Nb2BN in Cmcm by linear response in PBEsol => electron-phonon coupling λ 0.49
NaPdAg6 in Fm-3m by linear response in PBEsol => electron-phonon coupling λ 0.11
tetragonal molybdenum monoboride by linear response in PBEsol => electron-phonon coupling λ 0.39
LaCoGe3 in I4mm by linear response in PBEsol => electron-phonon coupling λ 0.26